Mn2NiO3 (P-3m1), -2.4% uniaxial strain along [0001], other dimensions held
functional: GGA-PBE
density of states within about 0.2 eV of the Fermi energy: 1.031 states/eV per atom
near-EF spin polarization: -30.91 %
largest on-site spin moment: 3.958 μ_B

FeSe, atomically thin sheet, under an in-plane biaxial strain of +3%
functional: GGA-PBE
remark: doubtful
density of states within about 0.2 eV of the Fermi energy: 0.613 states/eV per atom
energy relative to the unstrained structure: 13.29 meV atom⁻¹
mean normal membrane stress (tension positive): 2.165 N/m

NbWSi4 (C2/m, monoclinic), (100) biaxial strain, ε = +1.5%
functional: GGA-PBE
density of states within about 0.2 eV of the Fermi energy: 0.268 states/eV per atom
energy relative to the unstrained structure: 7.848 meV atom⁻¹
average in-plane stress (tensile positive): 5.957 GPa

CoPdNi (P3m1, trigonal)
functional: GGA-PBE
density of states within about 0.2 eV of the Fermi energy: 1.274 states/eV per atom
average Fermi velocity: 2.916 10⁵ m/s
near-EF spin polarization: -72.87 %
largest on-site spin moment: 1.865 μ_B

HfMn (Pm-3m)
functional: GGA-PBEsol
density of states within about 0.2 eV of the Fermi energy: 1.174 states/eV per atom
average Fermi velocity: 3.639 10⁵ m/s
near-EF spin polarization: -68.11 %
Hill shear modulus: 70.42 GPa
VRH Young's modulus: 185.6 GPa
elastic modulus C11: 296.9 GPa

Ge-IV
functional: r²SCAN
density of states within about 0.2 eV of the Fermi energy: 0.126 states/eV per atom

AgIn (R-3m)
functional: GGA-PBE
density of states within about 0.2 eV of the Fermi energy: 0.388 states/eV per atom

WMoCo2 (Cmmm, orthorhombic), at the lattice parameters of TaMoCo2
functional: AM05
density of states within about 0.2 eV of the Fermi energy: 0.751 states/eV per atom
average Fermi velocity: 4.091 10⁵ m/s
largest on-site spin moment: 0.000 μ_B